- CoTa2 in I4/mcm, point defect Cd_Ta, 1 of 16 replaced: HSE06 density of states within about 0.4 eV of the Fermi level 0.624 states/eV per atom
- B4Cr3Mo in Cm: r²SCAN formation energy -0.38 eV per atom
- BIn3N4 in P-43m, point defect Va_B (q = 0), 64-atom simulation cell, with respect to the elemental phases: r²SCAN formation energy 6.27 eV
- K3AgF4 in P63/mmc: GGA-PBEsol (remark: doubtful) hole mass (harmonic mean over directions) 2.247 m_e